Computed values

Task: estimate the DFT-r2SCAN result for KLiSeO₄ in Cc, no. 9.
Answer: net magnetic moment μ 0.0 μ_B/atom

Q: What does DFT-r2SCAN give for ordered PbBr₀.₅Cl₁.₅ in R3m, no. 160?
A: The net magnetic moment μ is 0.0 μ_B/atom.